Relaxed structures from a DFT study of Cu on Si's site in SiGe (F-43m)

They can include metastable forms and reference structures, such as a clean host or a free molecule. Learned potentials proposed many of the starting structures, and made any amorphous part.

A periodic cell (CuGe108Si107, charge -3), relaxed in HSE06:
216
Lattice="-0.0001 0 -16.6403 16.6402 0 0.0001 0 -16.6402 0" pbc="T T T"
Si 1.334 -15.272 -15.271
Si 6.918 -15.268 -15.267
Si 12.489 -15.254 -15.253
Si 4.146 -12.497 -15.267
Si 9.706 -12.484 -15.255
Si 15.254 -12.489 -15.253
Si 1.387 -9.707 -15.257
Si 6.931 -9.709 -15.255
Si 12.483 -9.706 -15.255
Si 4.161 -6.926 -15.253
Si 9.708 -6.931 -15.255
Si 15.268 -6.918 -15.267
Si 6.925 -4.161 -15.253
Si 1.441 -4.142 -15.271
Si 12.496 -4.146 -15.267
Si 4.142 -1.441 -15.271
Si 9.707 -1.387 -15.257
Si 15.272 -1.334 -15.271
Ge 0.016 -13.862 -13.861
Ge 5.541 -13.874 -13.873
Ge 11.096 -13.871 -13.87
Ge 2.774 -11.099 -13.87
Ge 8.318 -11.096 -13.868
Ge 13.871 -11.096 -13.87
Ge 0 -8.316 -13.87
Ge 5.544 -8.319 -13.87
Ge 11.096 -8.318 -13.868
Ge 2.758 -5.553 -13.861
Ge 8.319 -5.544 -13.87
Ge 13.874 -5.541 -13.873
Ge 0.006 -2.768 -13.904
Ge 5.553 -2.758 -13.861
Ge 11.099 -2.774 -13.87
Ge 2.768 -0.006 -13.904
Ge 8.316 -0.001 -13.87
Ge 13.862 -0.016 -13.861
Si 4.146 -15.268 -12.496
Si 9.706 -15.256 -12.483
Si 15.254 -15.254 -12.488
Si 1.382 -12.472 -12.472
Si 6.929 -12.486 -12.485
Si 12.483 -12.483 -12.482
Si 4.159 -9.709 -12.483
Si 9.707 -9.707 -12.482
Si 15.256 -9.706 -12.483
Si 1.392 -6.942 -12.472
Si 6.932 -6.932 -12.482
Si 12.486 -6.929 -12.485
Si 4.161 -4.161 -12.488
Si 9.708 -4.159 -12.483
Si 15.268 -4.146 -12.496
Si 1.387 -1.387 -12.5
Si 6.942 -1.393 -12.471
Si 12.472 -1.382 -12.471
Ge 2.774 -13.871 -11.098
Ge 8.318 -13.869 -11.095
Ge 13.871 -13.871 -11.095
Ge 0.001 -11.089 -11.088
Ge 5.545 -11.096 -11.095
Ge 11.095 -11.095 -11.094
Ge 2.773 -8.326 -11.088
Ge 8.319 -8.319 -11.094
Ge 13.869 -8.318 -11.095
Ge 0 -5.544 -11.098
Ge 5.544 -5.544 -11.095
Ge 11.096 -5.545 -11.095
Ge 2.771 -2.771 -11.101
Ge 8.326 -2.773 -11.088
Ge 13.871 -2.774 -11.098
Ge 0.003 -0.003 -11.101
Ge 5.543 -0.001 -11.098
Ge 11.089 -0.002 -11.088
Si 1.387 -15.258 -9.706
Si 6.931 -15.256 -9.708
Si 12.483 -15.256 -9.705
Si 4.159 -12.484 -9.708
Si 9.707 -12.483 -9.706
Si 15.256 -12.484 -9.705
Si 1.387 -9.707 -9.706
Si 6.932 -9.707 -9.706
Si 12.483 -9.707 -9.706
Si 4.159 -6.931 -9.705
Si 9.707 -6.932 -9.706
Si 15.256 -6.931 -9.707
Si 1.387 -4.157 -9.706
Si 6.931 -4.159 -9.705
Si 12.483 -4.159 -9.708
Si 4.157 -1.387 -9.706
Si 9.707 -1.387 -9.706
Si 15.258 -1.387 -9.706
Ge 0 -13.871 -8.315
Ge 5.544 -13.871 -8.318
Ge 11.096 -13.869 -8.317
Ge 2.773 -11.089 -8.325
Ge 8.319 -11.095 -8.318
Ge 13.869 -11.096 -8.317
Ge 0.002 -8.326 -8.325
Ge 5.545 -8.318 -8.317
Ge 11.095 -8.319 -8.318
Ge 2.774 -5.544 -8.315
Ge 8.318 -5.545 -8.317
Ge 13.871 -5.544 -8.318
Ge 0.003 -2.771 -8.311
Ge 5.543 -2.774 -8.315
Ge 11.089 -2.773 -8.325
Ge 2.771 -0.003 -8.311
Ge 8.326 -0.002 -8.325
Ge 13.871 -0.001 -8.315
Si 4.161 -15.254 -6.925
Si 9.708 -15.256 -6.93
Si 15.268 -15.268 -6.917
Si 1.392 -12.472 -6.941
Si 6.932 -12.483 -6.931
Si 12.486 -12.486 -6.928
Si 4.159 -9.706 -6.93
Si 9.707 -9.707 -6.931
Si 15.256 -9.709 -6.93
Si 1.382 -6.942 -6.941
Si 6.929 -6.929 -6.928
Si 12.483 -6.932 -6.931
Si 9.706 -4.159 -6.93
Si 15.254 -4.161 -6.925
Si 4.146 -4.146 -6.917
Si 1.387 -1.387 -6.912
Si 6.942 -1.382 -6.941
Si 12.472 -1.393 -6.941
Ge 2.758 -13.862 -5.552
Ge 0.016 -5.553 -5.552
Ge 13.862 -2.758 -5.552
Ge 5.553 -0.016 -5.552
Ge 8.319 -13.871 -5.543
Ge 13.874 -13.874 -5.54
Ge 0 -11.099 -5.543
Ge 5.544 -11.096 -5.543
Ge 11.096 -11.096 -5.544
Ge 2.774 -8.316 -5.543
Ge 8.318 -8.318 -5.544
Ge 13.871 -8.319 -5.543
Ge 5.541 -5.541 -5.54
Ge 11.096 -5.544 -5.543
Ge 2.768 -2.768 -5.509
Ge 8.316 -2.774 -5.543
Ge 0.006 -0.006 -5.509
Ge 11.099 -0.001 -5.543
Si 6.926 -15.254 -4.16
Si 4.161 -12.489 -4.16
Si 9.708 -12.484 -4.158
Si 1.387 -9.707 -4.156
Si 6.931 -9.706 -4.158
Si 12.483 -9.709 -4.158
Si 9.706 -6.931 -4.158
Si 15.254 -6.926 -4.16
Si 12.489 -4.161 -4.16
Si 9.707 -1.387 -4.156
Si 1.441 -15.272 -4.141
Si 12.496 -15.268 -4.145
Si 15.268 -12.497 -4.145
Si 4.146 -6.918 -4.145
Si 1.334 -4.142 -4.141
Si 6.918 -4.146 -4.145
Si 15.272 -1.441 -4.141
Si 4.142 -1.334 -4.141
Ge 0.006 -13.905 -2.767
Ge 5.553 -13.862 -2.757
Ge 11.099 -13.871 -2.773
Ge 2.771 -11.102 -2.77
Ge 8.326 -11.089 -2.772
Ge 13.871 -11.099 -2.773
Ge 0.003 -8.312 -2.77
Ge 5.543 -8.316 -2.773
Ge 11.089 -8.326 -2.772
Ge 13.862 -5.553 -2.757
Ge 2.768 -5.51 -2.767
Ge 8.316 -5.544 -2.773
Ge 5.51 -2.768 -2.767
Ge 11.102 -2.771 -2.77
Ge 8.312 -0.003 -2.77
Ge 13.905 -0.006 -2.767
Ge 0.059 -2.716 -2.715
Ge 2.715 -0.059 -2.715
Si 4.142 -15.272 -1.44
Si 9.707 -15.258 -1.386
Si 1.387 -12.501 -1.386
Si 6.942 -12.472 -1.391
Si 12.472 -12.472 -1.381
Si 4.157 -9.707 -1.386
Si 9.707 -9.707 -1.386
Si 15.258 -9.707 -1.386
Si 1.387 -6.913 -1.386
Si 6.942 -6.942 -1.381
Si 12.472 -6.942 -1.391
Si 9.707 -4.157 -1.386
Si 15.272 -4.142 -1.44
Cu 1.387 -1.387 -1.386
Si 6.913 -1.387 -1.386
Si 12.501 -1.387 -1.386
Si 15.272 -15.272 -1.333
Si 4.142 -4.142 -1.333
Ge 2.715 -2.715 -0.058
Ge 0.059 -0.059 -0.058
Ge 2.768 -13.905 -0.005
Ge 8.316 -13.871 0.001
Ge 13.862 -13.862 -0.015
Ge 0.003 -11.102 -0.002
Ge 5.544 -11.099 0.001
Ge 11.089 -11.089 -0.001
Ge 2.771 -8.312 -0.002
Ge 8.326 -8.326 -0.001
Ge 13.871 -8.316 0.001
Ge 5.553 -5.553 -0.015
Ge 0.006 -5.51 -0.005
Ge 11.099 -5.544 0.001
Ge 8.312 -2.771 -0.002
Ge 13.905 -2.768 -0.005
Ge 5.51 -0.006 -0.005
Ge 11.102 -0.003 -0.002

A periodic cell (CuGe108Si107, charge -2, net moment 1 μB), relaxed in HSE06:
216
Lattice="-0.0001 0 -16.6403 16.6402 0 0.0001 0 -16.6402 0" pbc="T T T"
Ge 13.879 -2.771 -16.638
Ge 5.534 -0.003 -16.638
Si 1.344 -15.303 -15.276
Si 6.929 -15.258 -15.262
Si 12.482 -15.253 -15.252
Si 4.142 -12.507 -15.271
Si 9.707 -12.477 -15.255
Si 15.256 -12.495 -15.257
Si 1.386 -9.707 -15.261
Si 6.924 -9.711 -15.257
Si 12.488 -9.704 -15.257
Si 4.156 -6.92 -15.257
Si 9.706 -6.938 -15.255
Si 15.27 -6.908 -15.271
Si 6.931 -4.161 -15.252
Si 12.483 -4.157 -15.262
Si 1.428 -4.112 -15.276
Si 9.706 -1.387 -15.256
Si 4.188 -1.411 -15.226
Si 15.225 -1.363 -15.226
Ge 0.012 -13.879 -13.872
Ge 5.542 -13.872 -13.872
Ge 11.093 -13.865 -13.87
Ge 2.771 -11.103 -13.877
Ge 8.316 -11.093 -13.869
Ge 13.873 -11.098 -13.874
Ge 0.001 -8.311 -13.877
Ge 5.54 -8.317 -13.874
Ge 11.097 -8.322 -13.869
Ge 2.76 -5.536 -13.872
Ge 8.32 -5.549 -13.87
Ge 13.871 -5.543 -13.872
Ge 11.093 -2.775 -13.868
Ge 16.637 -2.771 -13.88
Ge 2.775 -0.003 -13.88
Ge 8.319 0.001 -13.868
Ge 5.572 -2.769 -13.841
Ge 13.84 -0.005 -13.841
Si 4.152 -15.258 -12.484
Si 9.707 -15.253 -12.482
Si 15.251 -15.253 -12.482
Si 1.382 -12.481 -12.482
Si 6.928 -12.483 -12.485
Si 12.483 -12.48 -12.483
Si 4.156 -9.711 -12.489
Si 9.706 -9.707 -12.482
Si 15.256 -9.704 -12.489
Si 1.391 -6.934 -12.482
Si 6.93 -6.935 -12.483
Si 12.484 -6.932 -12.485
Si 4.161 -4.162 -12.482
Si 9.706 -4.162 -12.482
Si 15.261 -4.157 -12.484
Si 1.386 -1.387 -12.489
Si 6.95 -1.387 -12.464
Si 12.463 -1.387 -12.463
Ge 2.773 -13.865 -11.094
Ge 8.317 -13.867 -11.096
Ge 13.869 -13.865 -11.094
Ge 0.001 -11.09 -11.097
Ge 5.544 -11.093 -11.097
Ge 11.094 -11.095 -11.095
Ge 2.771 -8.325 -11.097
Ge 8.319 -8.32 -11.095
Ge 13.868 -8.322 -11.097
Ge -0.001 -5.55 -11.094
Ge 5.543 -5.549 -11.094
Ge 11.095 -5.548 -11.096
Ge 2.771 -2.773 -11.097
Ge 8.328 -2.775 -11.086
Ge 13.867 -2.775 -11.094
Ge 0.001 -0.001 -11.097
Ge 5.545 0.001 -11.094
Ge 11.085 0.001 -11.086
Si 1.386 -15.253 -9.707
Si 6.931 -15.253 -9.707
Si 12.481 -15.253 -9.707
Si 4.158 -12.477 -9.706
Si 9.706 -12.482 -9.707
Si 15.255 -12.477 -9.708
Si 1.386 -9.707 -9.707
Si 6.931 -9.707 -9.707
Si 12.481 -9.707 -9.707
Si 4.158 -6.938 -9.708
Si 9.706 -6.933 -9.707
Si 15.255 -6.938 -9.706
Si 1.386 -4.162 -9.707
Si 6.931 -4.162 -9.707
Si 12.481 -4.162 -9.707
Si 4.158 -1.387 -9.707
Si 9.706 -1.387 -9.707
Si 15.255 -1.387 -9.707
Ge -0.001 -13.864 -8.32
Ge 5.543 -13.865 -8.32
Ge 11.095 -13.867 -8.318
Ge 2.771 -11.09 -8.318
Ge 8.319 -11.095 -8.319
Ge 13.868 -11.093 -8.317
Ge 0.001 -8.325 -8.318
Ge 5.544 -8.322 -8.317
Ge 11.094 -8.32 -8.319
Ge 2.773 -5.55 -8.32
Ge 8.317 -5.548 -8.318
Ge 13.869 -5.549 -8.32
Ge 0.001 -2.773 -8.317
Ge 5.545 -2.775 -8.32
Ge 11.085 -2.775 -8.328
Ge 2.771 -0.001 -8.317
Ge 8.328 0.001 -8.328
Ge 13.867 0.001 -8.32
Si 6.95 -1.387 -6.951
Si 12.463 -1.387 -6.951
Si 4.161 -15.253 -6.932
Si 9.706 -15.253 -6.932
Si 15.261 -15.258 -6.93
Si 1.391 -12.481 -6.932
Si 6.93 -12.48 -6.931
Si 12.484 -12.483 -6.929
Si 4.156 -9.704 -6.925
Si 9.706 -9.707 -6.932
Si 15.257 -9.711 -6.925
Si 1.382 -6.934 -6.932
Si 6.928 -6.932 -6.929
Si 12.483 -6.935 -6.931
Si 4.152 -4.157 -6.93
Si 9.707 -4.162 -6.932
Si 15.251 -4.161 -6.932
Si 1.386 -1.387 -6.925
Ge 13.84 -2.769 -5.573
Ge 5.572 -0.005 -5.573
Ge 2.76 -13.879 -5.542
Ge 8.319 -13.865 -5.544
Ge 13.871 -13.872 -5.542
Ge 0.001 -11.103 -5.537
Ge 5.54 -11.098 -5.54
Ge 11.097 -11.093 -5.545
Ge 2.771 -8.311 -5.537
Ge 8.316 -8.322 -5.545
Ge 13.873 -8.317 -5.54
Ge 0.012 -5.536 -5.542
Ge 5.542 -5.543 -5.542
Ge 11.093 -5.549 -5.544
Ge 2.776 -2.771 -5.534
Ge 8.319 -2.775 -5.546
Ge 11.093 0.001 -5.546
Ge 16.637 -0.003 -5.535
Si 6.931 -15.253 -4.162
Si 12.483 -15.258 -4.153
Si 4.156 -12.495 -4.157
Si 9.705 -12.477 -4.159
Si 1.386 -9.707 -4.153
Si 6.924 -9.704 -4.157
Si 12.488 -9.711 -4.157
Si 9.707 -6.938 -4.159
Si 15.256 -6.92 -4.157
Si 6.93 -4.157 -4.152
Si 12.482 -4.161 -4.162
Si 4.187 -1.364 -4.188
Si 9.706 -1.387 -4.158
Si 15.225 -1.411 -4.189
Si 1.428 -15.303 -4.138
Si 15.27 -12.507 -4.143
Si 4.142 -6.908 -4.143
Si 1.344 -4.112 -4.138
Ge 0.01 -13.921 -2.763
Ge 5.541 -13.879 -2.761
Ge 11.093 -13.864 -2.774
Ge 2.768 -11.105 -2.769
Ge 8.317 -11.09 -2.772
Ge 13.877 -11.103 -2.772
Ge 0.004 -8.309 -2.769
Ge 5.536 -8.311 -2.772
Ge 11.096 -8.325 -2.772
Ge 8.319 -5.55 -2.774
Ge 2.762 -5.494 -2.763
Ge 13.872 -5.535 -2.761
Ge 5.534 -2.771 -2.776
Ge 11.096 -2.773 -2.772
Ge 0.007 -2.66 -2.766
Ge 2.764 -0.115 -2.765
Ge 8.317 -0.001 -2.772
Ge 13.879 -0.003 -2.776
Si 4.137 -15.304 -1.429
Si 9.706 -15.253 -1.387
Si 1.386 -12.508 -1.387
Si 6.932 -12.481 -1.392
Si 12.481 -12.481 -1.382
Si 4.153 -9.707 -1.387
Si 9.706 -9.707 -1.387
Si 15.26 -9.707 -1.387
Si 1.386 -6.907 -1.387
Si 6.932 -6.934 -1.382
Si 12.481 -6.934 -1.391
Si 9.706 -4.162 -1.387
Si 15.276 -4.112 -1.429
Cu 1.386 -1.389 -1.387
Si 6.925 -1.387 -1.387
Si 12.488 -1.387 -1.387
Si 15.276 -15.303 -1.345
Si 4.137 -4.112 -1.345
Ge 2.762 -13.921 -0.011
Ge 8.319 -13.865 0
Ge 13.872 -13.879 -0.013
Ge 0.004 -11.105 -0.005
Ge 5.536 -11.103 -0.002
Ge 11.096 -11.09 -0.002
Ge 2.768 -8.309 -0.005
Ge 8.317 -8.325 -0.002
Ge 13.877 -8.311 -0.002
Ge 11.093 -5.55 0
Ge 0.011 -5.494 -0.011
Ge 5.541 -5.536 -0.013
Ge 8.317 -2.773 -0.002
Ge 2.765 -2.66 -0.008
Ge 0.008 -0.115 -0.009
Ge 11.096 -0.001 -0.002

A periodic cell (CuGe108Si107, charge -1), relaxed in HSE06:
216
Lattice="-0.0001 0 -16.6403 16.6402 0 0.0001 0 -16.6402 0" pbc="T T T"
Ge 16.597 -16.635 -16.598
Ge 2.764 -2.773 -16.632
Ge 8.362 -2.778 -16.598
Ge 5.556 0 -16.632
Si 12.481 -15.25 -15.254
Si 4.156 -12.489 -15.264
Si 9.703 -12.479 -15.257
Si 15.257 -12.476 -15.257
Si 1.392 -9.701 -15.267
Si 6.928 -9.712 -15.267
Si 12.48 -9.707 -15.255
Si 4.163 -6.925 -15.264
Si 9.703 -6.937 -15.257
Si 15.257 -6.935 -15.257
Si 12.478 -4.164 -15.254
Si 4.16 -1.387 -15.252
Si 1.383 -15.253 -15.25
Si 6.931 -15.249 -15.247
Si 1.388 -4.165 -15.247
Si 6.937 -4.16 -15.25
Si 9.73 -1.382 -15.23
Si 15.229 -1.391 -15.23
Ge 8.321 -16.638 -13.864
Ge 13.856 -16.637 -13.857
Ge 0.001 -13.86 -13.865
Ge 5.547 -13.859 -13.864
Ge 11.091 -13.865 -13.87
Ge 2.775 -11.09 -13.877
Ge 8.317 -11.089 -13.872
Ge 13.867 -11.094 -13.868
Ge 0.002 -8.325 -13.872
Ge 5.545 -8.323 -13.877
Ge 11.092 -8.32 -13.868
Ge 2.773 -5.555 -13.864
Ge 8.318 -5.554 -13.865
Ge 13.869 -5.549 -13.869
Ge -0.002 -2.776 -13.864
Ge 5.546 -2.774 -13.865
Ge 11.103 -2.777 -13.857
Ge 2.773 0.001 -13.865
Si 4.16 -15.249 -12.48
Si 9.706 -15.25 -12.479
Si 15.254 -15.25 -12.482
Si 1.388 -12.47 -12.483
Si 6.931 -12.47 -12.478
Si 12.48 -12.481 -12.48
Si 4.16 -9.707 -12.48
Si 9.705 -9.707 -12.48
Si 15.254 -9.707 -12.48
Si 1.388 -6.943 -12.478
Si 6.931 -6.943 -12.483
Si 12.48 -6.933 -12.48
Si 4.16 -4.164 -12.48
Si 9.706 -4.164 -12.482
Si 15.254 -4.164 -12.479
Si 1.386 -1.387 -12.48
Si 6.933 -1.387 -12.48
Si 12.48 -1.387 -12.48
Ge -0.002 -16.638 -11.097
Ge 11.103 -16.637 -11.104
Ge 2.773 -13.859 -11.097
Ge 8.318 -13.86 -11.095
Ge 13.869 -13.865 -11.091
Ge 0.002 -11.089 -11.089
Ge 5.545 -11.09 -11.084
Ge 11.092 -11.094 -11.093
Ge 2.775 -8.323 -11.084
Ge 8.317 -8.325 -11.089
Ge 13.867 -8.32 -11.093
Ge 0.002 -5.554 -11.095
Ge 5.547 -5.555 -11.097
Ge 11.091 -5.549 -11.091
Ge 2.774 -2.774 -11.095
Ge 8.321 -2.776 -11.097
Ge 13.856 -2.777 -11.104
Ge 5.546 0.001 -11.095
Si 6.937 -15.253 -9.711
Si 1.388 -15.249 -9.714
Si 12.478 -15.25 -9.706
Si 4.163 -12.489 -9.697
Si 9.703 -12.476 -9.703
Si 15.257 -12.479 -9.703
Si 1.392 -9.712 -9.693
Si 6.928 -9.701 -9.693
Si 12.48 -9.707 -9.706
Si 4.156 -6.925 -9.697
Si 9.703 -6.935 -9.703
Si 15.257 -6.937 -9.703
Si 1.383 -4.16 -9.711
Si 6.931 -4.165 -9.714
Si 12.481 -4.164 -9.706
Si 4.16 -1.387 -9.709
Si 9.73 -1.391 -9.731
Si 15.229 -1.382 -9.731
Ge 8.362 -16.635 -8.363
Ge 16.597 -2.778 -8.363
Ge 13.863 -16.638 -8.321
Ge 0.002 -13.869 -8.317
Ge 5.538 -13.895 -8.306
Ge 11.095 -13.86 -8.318
Ge 2.776 -11.106 -8.305
Ge 8.31 -11.099 -8.311
Ge 13.871 -11.089 -8.318
Ge 0.009 -8.314 -8.311
Ge 5.543 -8.307 -8.305
Ge 11.088 -8.325 -8.318
Ge 13.865 -5.553 -8.318
Ge 2.782 -5.519 -8.306
Ge 8.317 -5.544 -8.317
Ge 5.556 -2.773 -8.329
Ge 11.096 -2.776 -8.322
Ge 2.764 0 -8.329
Si 1.321 -1.386 -6.998
Si 6.998 -1.388 -6.998
Si 4.189 -15.329 -6.906
Si 9.71 -15.253 -6.937
Si 15.246 -15.249 -6.932
Si 1.405 -12.514 -6.915
Si 6.926 -12.499 -6.927
Si 12.477 -12.47 -6.932
Si 4.16 -9.707 -6.924
Si 9.693 -9.701 -6.928
Si 15.267 -9.712 -6.928
Si 1.393 -6.914 -6.927
Si 6.914 -6.899 -6.914
Si 12.482 -6.943 -6.932
Si 9.713 -4.165 -6.932
Si 15.249 -4.16 -6.937
Si 4.13 -4.084 -6.906
Si 12.48 -1.387 -6.934
Ge 8.328 -2.773 -5.556
Ge 2.744 -2.611 -5.576
Ge 5.576 -0.162 -5.576
Ge 16.631 0 -5.556
Ge 2.788 -13.932 -5.532
Ge 8.306 -13.895 -5.538
Ge 13.863 -13.859 -5.547
Ge 0.015 -11.106 -5.543
Ge 5.54 -11.107 -5.541
Ge 11.083 -11.09 -5.545
Ge 2.779 -8.306 -5.541
Ge 8.304 -8.307 -5.543
Ge 13.876 -8.323 -5.545
Ge 11.096 -5.555 -5.547
Ge 0.014 -5.519 -5.538
Ge 5.531 -5.482 -5.532
Ge 13.865 -2.774 -5.546
Ge 11.095 0.001 -5.546
Si 6.906 -15.329 -4.19
Si 12.48 -15.249 -4.16
Si 4.16 -12.512 -4.16
Si 9.697 -12.489 -4.164
Si 15.263 -12.489 -4.157
Si 1.396 -9.707 -4.16
Si 6.923 -9.707 -4.16
Si 12.48 -9.707 -4.16
Si 4.16 -6.902 -4.16
Si 9.697 -6.925 -4.157
Si 15.263 -6.925 -4.163
Si 12.48 -4.164 -4.16
Si 1.414 -4.084 -4.19
Cu 4.16 -1.386 -4.16
Si 9.709 -1.387 -4.16
Si 15.251 -1.387 -4.16
Si 1.413 -15.329 -4.13
Si 6.906 -4.084 -4.13
Ge 0.014 -13.895 -2.782
Ge 5.531 -13.932 -2.789
Ge 11.096 -13.859 -2.773
Ge 2.779 -11.107 -2.779
Ge 8.304 -11.106 -2.777
Ge 13.876 -11.09 -2.775
Ge 0.015 -8.307 -2.777
Ge 5.54 -8.306 -2.779
Ge 11.083 -8.323 -2.775
Ge 13.863 -5.555 -2.773
Ge 2.788 -5.482 -2.789
Ge 8.306 -5.519 -2.782
Ge 11.095 -2.774 -2.774
Ge 16.631 -2.773 -2.764
Ge 8.328 0 -2.764
Ge 13.865 0.001 -2.774
Ge 5.576 -2.611 -2.744
Ge 2.743 -0.162 -2.744
Si 4.13 -15.329 -1.414
Si 15.249 -15.253 -1.383
Si 9.713 -15.249 -1.389
Si 1.393 -12.499 -1.394
Si 6.914 -12.514 -1.406
Si 12.482 -12.47 -1.388
Si 4.16 -9.707 -1.396
Si 9.693 -9.712 -1.392
Si 15.267 -9.701 -1.392
Si 1.405 -6.899 -1.406
Si 6.926 -6.914 -1.394
Si 12.477 -6.943 -1.388
Si 9.71 -4.16 -1.383
Si 15.246 -4.165 -1.389
Si 4.19 -4.084 -1.414
Si 12.48 -1.387 -1.387
Si 1.321 -1.388 -1.322
Si 6.998 -1.386 -1.322
Ge 11.097 -16.638 0.001
Ge 2.782 -13.895 -0.014
Ge 8.317 -13.869 -0.003
Ge 13.865 -13.86 -0.002
Ge 0.009 -11.099 -0.01
Ge 5.543 -11.106 -0.016
Ge 11.088 -11.089 -0.002
Ge 2.776 -8.307 -0.016
Ge 8.31 -8.314 -0.009
Ge 13.871 -8.325 -0.002
Ge 11.095 -5.554 -0.002
Ge 0.003 -5.544 -0.003
Ge 5.538 -5.519 -0.014
Ge 13.863 -2.776 0.001
